Computed values

hexagonal TaW2MoN4 (P-6m2, no. 187) was studied in vdW-DF2, where its density of states within about 0.2 eV of the Fermi level equals 0.341 states/eV per atom.

Within r2SCAN, the (001) surface of In3Te (Pnma) (9.7 Å film) (remark: doubtful) is found to have a density of states within about 0.2 eV of the Fermi level of 0.402 states/eV per atom.

orthorhombic ZrNb2C3 (Immm, no. 71) was studied in optB88-vdW, where its density of states within about 0.2 eV of the Fermi level equals 0.326 states/eV per atom.

the hexagonal Ti3Ir2Zn3 (10-10) surface (P-62m, no. 189) (thickness t = 18.1 Å) was studied in mTASK, where its density of states within about 0.2 eV of the Fermi level equals 0.592 states/eV per atom.

Within PBEsol, the monoclinic Ni3Sn2Sb2 (010) surface (Cm, no. 8) (thickness t = 10.1 Å) is found to have a density of states within about 0.2 eV of the Fermi level of 0.524 states/eV per atom.

the tetragonal AgAl (100) surface (P4/nmm, no. 129) (thickness t = 4.3 Å) was studied in r2SCAN+D3(BJ)+SOC (remark: doubtful), where its density of states within about 0.2 eV of the Fermi level equals 0.340 states/eV per atom.

hexagonal Mg2NiSi (P63/mmc, no. 194) was studied in HSE06, where its density of states within about 0.2 eV of the Fermi level equals 0.284 states/eV per atom.

the tetragonal NbRu3Ge2 (101) surface (P4/mmm, no. 123) (thickness t = 11.4 Å) was studied in mBEEF, where its density of states within about 0.2 eV of the Fermi level equals 0.493 states/eV per atom.